1. 4H-SiC [P63mc, No. 186], As–Cl complex (As_Si–Cl_C), 4H polytype, charge 0, Cs symmetry, atom: the defect's Cl, with 3 Si as neighbours: RPBE at r2SCAN's lattice Einstein wavenumber ν̃_E in the stiffest direction with the remaining atoms held fixed 285 cm-1
2. hafnon (HfSiO4), P–vacancy complex (P_Si–V_O), charge -3, C1 symmetry, atom: the defect's P, with 1 O and 1 Hf as neighbours: r2SCAN meta-GGA Einstein wavenumber ν̃_E in the stiffest direction with the remaining atoms held fixed 531 cm-1, Einstein-oscillator wavenumber ν̃_E for one atom vibrating along its second-stiffest axis in an otherwise rigid lattice 355 cm-1, ν̃_E (softest axis, all other atoms fixed) 223 cm-1
3. wurtzite AlN [P63mc], C on N's site next to interstitial H, charge +1, Cs symmetry, atom: the defect's C, with 1 H and 4 Al as neighbours: r2SCAN meta-GGA Einstein wavenumber ν̃_E in the stiffest direction with the remaining atoms held fixed 998 cm-1, Einstein-oscillator wavenumber ν̃_E for one atom vibrating along its second-stiffest axis in an otherwise rigid lattice 491 cm-1, ν̃_E (softest axis, all other atoms fixed) 480 cm-1
4. C [Fd-3m], O on C's site, charge -2, Cs but nearly C2v symmetry, atom: the defect's O, with 2 C as neighbours: RPBE at r2SCAN's lattice Einstein wavenumber ν̃_E in the stiffest direction with the remaining atoms held fixed 908 cm-1
5. wurtzite ZnO, Ag–S complex (Ag_Zn–S_O), charge 0, nearly C3v symmetry, atom: the defect's S, with 3 Zn and 1 Ag as neighbours: r2SCAN meta-GGA Einstein wavenumber ν̃_E in the stiffest direction with the remaining atoms held fixed 328 cm-1, Einstein-oscillator wavenumber ν̃_E for one atom vibrating along its second-stiffest axis in an otherwise rigid lattice 317 cm-1, ν̃_E (softest axis, all other atoms fixed) 316 cm-1
6. h-BN [P63/mmc, No. 194], Al–C complex (Al_B–C_B), at the measured lattice, charge 0, C1 symmetry, atom: the defect's C, with 3 N as neighbours: RPBE Einstein wavenumber ν̃_E in the stiffest direction with the remaining atoms held fixed 1181 cm-1
7. α-SnO, In–N complex (In_Sn–N_O), charge 0, Cs symmetry, atom: the defect's N, with 3 Sn and 1 In as neighbours: r2SCAN meta-GGA Einstein wavenumber ν̃_E in the stiffest direction with the remaining atoms held fixed 541 cm-1, Einstein-oscillator wavenumber ν̃_E for one atom vibrating along its second-stiffest axis in an otherwise rigid lattice 529 cm-1, ν̃_E (softest axis, all other atoms fixed) 434 cm-1
8. monoclinic ZrO2 [P21/c, No. 14], Ga–N complex (Ga_Zr–N_O), charge +4, at a 3-fold site of O, C1 symmetry, atom: the defect's N, with 2 O and 1 Ga as neighbours: r2SCAN meta-GGA (remark: the structure may be metastable in r2SCAN) Einstein wavenumber ν̃_E in the stiffest direction with the remaining atoms held fixed 1151 cm-1, Einstein-oscillator wavenumber ν̃_E for one atom vibrating along its second-stiffest axis in an otherwise rigid lattice 1073 cm-1, ν̃_E (softest axis, all other atoms fixed) 397 cm-1
9. Ge-I, Al–N complex (Al_Ge–N_Ge), at the measured lattice, charge 0, C3v symmetry, atom: the defect's Al, with 1 N and 3 Ge as neighbours: r2SCAN meta-GGA Einstein wavenumber ν̃_E in the stiffest direction with the remaining atoms held fixed 322 cm-1, Einstein-oscillator wavenumber ν̃_E for one atom vibrating along its second-stiffest axis in an otherwise rigid lattice 305 cm-1, ν̃_E (softest axis, all other atoms fixed) 305 cm-1
10. o-HfO2 [Pca21, No. 29], Si–O complex (Si_Hf–O_i), charge 0, C1 symmetry, atom: the defect's Si, with 6 O as neighbours: r2SCAN meta-GGA (remark: the structure may be metastable in r2SCAN) Einstein wavenumber ν̃_E in the stiffest direction with the remaining atoms held fixed 602 cm-1, Einstein-oscillator wavenumber ν̃_E for one atom vibrating along its second-stiffest axis in an otherwise rigid lattice 456 cm-1, ν̃_E (softest axis, all other atoms fixed) 401 cm-1
11. rhombohedral perovskite LaAlO3, H–H complex (H_i–H_i), charge 0, Ci symmetry, atom: the other of the defect's two H, with 1 H and 2 La as neighbours: r2SCAN meta-GGA Einstein wavenumber ν̃_E in the stiffest direction with the remaining atoms held fixed 2846 cm-1, Einstein-oscillator wavenumber ν̃_E for one atom vibrating along its second-stiffest axis in an otherwise rigid lattice 1596 cm-1, ν̃_E (softest axis, all other atoms fixed) 836 cm-1
12. diamond cubic Si [Fd-3m], As on Si's site next to S on Si's site, charge 0, Cs but nearly C3v symmetry, atom: the defect's S, with 3 Si as neighbours: r2SCAN meta-GGA (remark: a nearby empty level may soften the modes too much) Einstein wavenumber ν̃_E in the stiffest direction with the remaining atoms held fixed 298 cm-1, Einstein-oscillator wavenumber ν̃_E for one atom vibrating along its second-stiffest axis in an otherwise rigid lattice 262 cm-1, ν̃_E (softest axis, all other atoms fixed) 164 cm-1, Einstein frequency along the stiffest axis (all other atoms fixed, 64-site supercell, single k-point) 296 cm-1
13. wurtzite GaN [P63mc, No. 186], F–Ge complex (F_N–Ge_Ga), charge +1, Cs symmetry, atom: the defect's F, with 3 Ga as neighbours: r2SCAN meta-GGA Einstein wavenumber ν̃_E in the stiffest direction with the remaining atoms held fixed 334 cm-1, Einstein-oscillator wavenumber ν̃_E for one atom vibrating along its second-stiffest axis in an otherwise rigid lattice 323 cm-1, ν̃_E (softest axis, all other atoms fixed) 287 cm-1